Calculated properties

| Formula | Symmetry | Case | Theory | Remark | Result |
|---|---|---|---|---|---|
| gaseous Nb(O)H3 | - | name: trihydridooxoniobium | binary-encounter-Bethe (BEB) theory on G0W0 levels//ωB97X-D3(BJ) | not checked against measurements | peak electron-impact TICS 7.62 Å²; electron energy at the ionization cross section maximum 76 eV |
| bare Ir(111) slab | - | C atom (bonded to 3 H and C; one of 4 alike) of intact adsorbed Zr(NEtMe)4, 0.63 nm⁻² coverage | r2SCAN on r2SCAN+rVV10 geometries | - | ground-state Bader charge of C -0.03 e; range of initial-state C 1s core-level shifts among like atoms (max − min) 0.43 eV |
| SiO2 on Si0.5Ge0.5(001) strained to Si | - | Si dangling bond (backed by two Si and one Ge, a centre of the Pb family) with P in place of the Si near the interface, 0.9 Å into the Si0.5Ge0.5 from interface 1 | HISS | one site in one model; not checked against measurements | passivation reaction energy (negative if exothermic) exchanging atoms with black P and Si (Fermi level at mid-gap of Si0.5Ge0.5) -1.60 eV |
| Br-terminated Ge(100)-(2×1) (one Br per dimer atom) | - | etch step (*Ge)2GeBr2 → the surface without it + GeBr2(g) (GeBr2 leaving; once the site has reacted with 1 Br2), periodic slab with a lateral area of 1.28 nm² | HSE06-D3(BJ)//r2SCAN+rVV10 | r2SCAN+rVV10 missed its lab check on barriers; a lower path may exist; includes the strain of a crowded layer; one ligand starts as a bridge to another atom; other bonds change too | forward barrier height ΔE‡ 0.67 eV; ΔE‡_rev (adsorbed products → TS) 0.36 eV; overall energy barrier (largest increase from any state to a subsequent one, including desorption) 0.82 eV |
| bare (110) face of rutile SnO2 | - | reaction Hf(NMe2)4 → Hf(NMe2)3* + NMe2* (dissociative adsorption), 1.29 nm² slab cell | r2SCAN+rVV10 | not checked against measurements; charge probably enters the slab's conduction band, so it's sensitive to the k-mesh and method; sensitive to the slab's thickness | E_rxn at the most stable site found (product vs. separated reactants) -5.60 eV |
| single Sc atom on free-standing ML 1H-WSe2 with a pair of nearest-neighbour vacant Se columns | - | adatom at its binding site | r2SCAN+rVV10 | - | q_Bader(Sc) 1.46 e; Hirshfeld spin population of Sc, N↑ − N↓ 0.06 μ_B; net spin magnetization 1 μ_B; shortest scandium–tungsten distance 2.69 Å; shortest scandium–selenium distance 2.70 Å |
| zinc-blende ZnSe | F-43m | vacancy of Se next to a vacancy of Zn, charge 0, atom: Zn with 3 Se at 2.37 to 2.39 Å, 3.0 Å from the defect | HSE06 ΔSCF on r2SCAN geometries | such values missed their lab check, which had only other elements | Zn 2p core-level shift (CLS) referenced to the ideal bulk crystal 0.69 eV |
| a shorted capacitor of polar (Pca21) ZrO2 (001) between W(110) electrodes | - | 8 cation planes thick, bcc W strained to fit the film, abrupt single-domain model, polarization counted from cubic fluorite, with 1/2 O removed for each outermost cation at its top interface, polarized toward the top interface | PBEsol on r2SCAN+rVV10 geometries | not checked against measurements | change in electron barrier height at the top interface relative to the stoichiometric interface -0.53 eV |
| SiHCl2 adsorbed on the Ni/Si-terminated (111) surface of NiSi precovered with Ni at 7.8 nm⁻² | - | simulation cell of 1.16 nm² in the surface plane | rev-vdW-DF2 | an adsorbed state may be short-lived | Bader charge on the adsorbate (net) -0.09 e; work-function difference between the surface with and without the adsorbate 0.14 eV; wavenumber of the stiffest harmonic adsorbate mode 2144 cm^-1 |
| a-HfO2 and a-SiO2 between two TiN(001) electrodes (+1.7 O/nm²) | - | O atom (bonded to 2 Hf at 2.05 to 2.14 Å and 1 Ti at 2.06 Å; 2.8 Å from the defect's centre; 2.1 Å into the amorphous HfO2 from the electrode's outer plane) at an N vacancy (in the electrode's outer plane against the amorphous HfO2) in a stack | LAK ΔSCF on r2SCAN geometries | atoms' shifts narrowly missed their lab check; one small model of the interface; the stack has a lower, rebuilt form; the shift's zero is unsure by a few tenths of an eV | O 1s binding energy minus its average over sites 3 to 5.5 Å from the metal in amorphous HfO2 without the defect -0.71 eV |
| SiO2 layer on the 4H-SiC(11-20) surface | - | O atom (bonded to 1 C at 1.42 Å and 1 Si at 1.68 Å with an angle of 116°; 1.4 Å from the defect's centre; 0.4 Å into the amorphous SiO2 from the interface) at a Si vacancy (charge +1; spin moment 1 μB; 0.7 Å into the 4H-SiC from the interface) in a stack | r2SCAN ΔSCF on HSE06 geometries | atoms' shifts narrowly missed their lab check; one small model of the interface; the mean of any spin-split line; includes a wider rearrangement of the stack; atoms move off their sites | XPS binding-energy shift of O 1s from the same atom's defect-free value 0.81 eV |
| H-terminated Si(100)-(2×1) (one H per dimer atom) | - | one impact of a neutral 50 eV Ar atom, normal incidence, impact parameter 0.35 Å to H (1.4 Å above the top) and 0.28 Å to Si (at the top), slab at 0 K, at the instant of peak force on the projectile | DFT-r2SCAN | not checked against measurements; one trajectory, not a mean | potential energy relative to the slab at rest and the projectile at infinity 18.34 eV |